Simulation summary

Task: estimate the r2SCAN result for CaPd2As2(100) [No. 139] (4.3 Å thick).
Answer: workfunction 4.18 eV

Task: estimate the HSE06@PBE result for v_{Se}^0 (6-fold site) in BiSbSeTe2 [No. 8] (calculated in a cell of 30 atoms).
Answer: computed widest DOS gap near the Fermi level EF 0.737 eV and computed ε(lowest unoccupied) − ε(highest occupied) 0.737 eV

Q: What does PBE give for As_{Si} (next to 4 Si) in Si5Ge3 [No. 215] (1 out of 40)?
A: The computed widest DOS gap near the Fermi level EF is 0.565 eV and the computed ε(lowest unoccupied) − ε(highest occupied) is 0.000 eV.

Q: What does PBEsol give for NaSnS2(11-20) [No. 166] (7.7 Å thick)?
A: The electron affinity (EA) is 3.70 eV.

Q: What does PW91 give for YTaMo4 [No. 216] (remark: doubtful: it includes the strain energy of another functional's geometry)?
A: The ΔHf is 0.08 eV per atom.

Task: estimate the PBEsol result for a slab model of the (111) surface of Ni (thickness ≈ 14 Å, Pd substituted for the outermost Ni).
Answer: net magnetization 0.50 μB/atom

Task: estimate the r2SCAN result for Zn_{Ga} (site 2 of 2) in InGa2BP4 [No. 25] (25% Zn doping).
Answer: computed widest DOS gap near the Fermi level EF 0.418 eV and computed ε(lowest unoccupied) − ε(highest occupied) 0.000 eV

Q: What does r2SCAN give for c-BN (remark: doubtful: it includes the strain energy of another functional's geometry)?
A: The ΔHf is -1.36 eV per atom.
When BN (F-43m) is measured, the formation enthalpy is -266.8 kJ/mol (cubic (c-BN), 298 K, fluorine combustion calorimetry).

Task: estimate the Stillinger-Weber (force field) result for Cd3ZnTe2Se2 [No. 35].
Answer: K0 52 GPa

Q: What does optB88-vdW give for a 2D sheet of 1T-TaS2 [No. 164] (layer number N = 1)?
A: The density of states N(E) averaged over approximately EF ± 0.2 eV is 0.511 states/eV per atom.

Q: What does PBEsol give for LiMg2Mn3O8 [No. 160]?
A: The density of states N(E) averaged over approximately EF ± 0.4 eV is 0.223 states/eV per atom, the spin polarisation in the vicinity of the Fermi level is -85.76 % and the largest atomic spin magnetic moment is 2.493 μ_B.

Task: estimate the MACE-MPA-0 (machine-learned potential) result for Ni2Cu5(100) [No. 12] (12.3 Å thick).
Answer: surface energy γ 1.69 J/m^2

Q: What does PBEsol give for Al2AsSb [No. 156]?
A: The atomic volume is 26.0 A^3/atom.

Task: estimate the HSE06 result for a sheet of AlInTeSe (remark: doubtful).
Answer: ionization energy 5.73 eV

Task: estimate the MACE-MPA-0 (machine-learned potential) result for a neutral Zn-on-Sn antisite (site 2 of 2) in MgZnSn2O6 [R3] (40-atom cell, from the pure elements).
Answer: ΔEf 3.20 eV

Q: What does r2SCAN give for a (100) film of MnAlGe (about 10 Å thick, with Fe for the outermost Mn)?
A: The workfunction is 4.53 eV.

Q: What does r2SCAN+D3(BJ) give for BiBr [No. 12]?
A: The ΔHf is -0.67 eV per atom.

Task: estimate the PBEsol result for Hf substituting for Nb (site 2 of 2) in LaYNb2O8 [C2] (1 in 4).
Answer: total magnetization of the cell 0.924 μ_B and largest atomic spin magnetic moment 0.152 μ_B

Task: estimate the PBE+D3 result for InGaAlSb3 [No. 8].
Answer: computed Eg 0.19 eV

Task: estimate the PET-OMAD-S (machine-learned potential) result for 2H-SnS2 [No. 164] (remark: doubtful: it includes the strain energy of another functional's geometry).
Answer: ΔHf -0.43 eV per atom
In the lab, SnS2 (P-3m1) shows a formation enthalpy of -153.6 kJ/mol (hexagonal, 298.15 K).

Q: What does PBEsol give for a slab model of the (001) surface of Au3Ag2 (around 7 Å thick, {110} surface in the parent cubic setting, substitutional Cu on the outermost Ag sites)?
A: The mean nearest-neighbour (NN) spacing is 2.557 Å, the z_max − z_min of the atomic positions is 5.020 Å and the distance from a substituted site to the nearest host atom in the film is 2.510 Å.

Q: What does r2SCAN give for Mg2SnGeO6 [No. 146]?
A: The electron effective mass m* is 0.31 mₑ.

Q: What does PET-OMat-S (machine-learned potential) give for PbSn2SSe2 [P-3m1]?
A: The C44 is 39.33 GPa, the VRH Poisson's ratio is 0.294, the polycrystalline P-wave velocity is 3.543 km/s, the polycrystalline shear wave velocity is 1.913 km/s and the Debye temperature from elastic constants is 210.6 K.

Task: estimate the PBE result for tetragonal SiS2(110) (10.0 Å thick).
Answer: ionization energy 6.76 eV